BEEF-vdW on rev-vdW-DF2 geometries gives an ordered monolayer of the phosphonic acid C12H24F3O3P (R-PO(OH)2 → RPO3H* + H*, R = 12,12,12-trifluorododecyl, H* on a surface anion) on bare α-Al2O3(0001) (2.56 molecules per nm², 1 per cell) (remark: this kind of calculation missed its lab check; such changes were mostly too negative; protons moved, so the layer isn't quite the equation's product; includes a rearrangement of the surface) a Φ_coated − Φ_uncoated (step in E_vac at zero band bending) of 0.43 eV.
r²SCAN molecular dynamics gives the recoil ejection of Hf from the surface of rearranged form of bare monoclinic HfO2(001) (single trajectory, Hf bonded to 5 O atoms of the slab and 0.92 Å lower than the highest atom, given 15.09 eV of kinetic energy along the outward normal, 1.06 nm² supercell, T = 0 K) (remark: may be off, as the trajectory didn't conserve energy well) a spin moment inside the atomic spheres of the hafnium at 14.41 fs of 0.00 Bohr magnetons, a spin moment inside the atomic spheres of the hafnium at 26.91 fs of 0.00 Bohr magnetons, a spin moment inside the atomic spheres of the hafnium at 43.64 fs of 0.00 Bohr magnetons, a spin moment inside the atomic spheres of the hafnium at 61.62 fs of 0.00 Bohr magnetons, a spin moment inside the atomic spheres of the hafnium at 79.62 fs of 0.00 Bohr magnetons and a spin moment inside the atomic spheres of the hafnium at 104.89 fs of 0.00 Bohr magnetons.